DFT results

[r²SCAN+rVV10] W₃InTe₃ [P6₃/m, #176]: V/N = 25.6 Å3/atom
[r2SCAN] Ga₄CuRh₃Sr₂ [P4̄m2, #115]: ε2 at 0.5 eV excluding the intraband (Drude) term = 82, ε2 at 0.75 eV excluding the intraband (Drude) term = 60, ε2 at 1 eV excluding the intraband (Drude) term = 40, ε2 at 1.25 eV excluding the intraband (Drude) term = 27, ε2 at 1.5 eV excluding the intraband (Drude) term = 20, ε2 at 2 eV excluding the intraband (Drude) term = 13
[r2SCAN] Ga₂CoTa [P4/mmm, #123]: optical reflectivity R at 450 nm = 48 %, optical reflectivity R at 550 nm = 51 %, optical reflectivity R at 633 nm = 56 %, optical reflectivity R at 650 nm = 57 %
[r2SCAN] Al₃CuPt₄Y₂ [P4̄m2, #115]: mean atoms-in-molecules (AIM) basin volume for Y = 15.2 Å³, mean atoms-in-molecules (AIM) basin volume for Pt = 28.5 Å³, mean atoms-in-molecules (AIM) basin volume for Cu = 13.9 Å³, mean atoms-in-molecules (AIM) basin volume for Al = 6.9 Å³